Calculated properties

- alpha-CdCrO₄, (010) face, NM calculation: r2SCAN+rVV10 surface energy 0.67 J/m2
- BaAl₄ (space group I4/mmm, #139), (101) face: r2SCAN+rVV10 surface energy 1.02 J/m2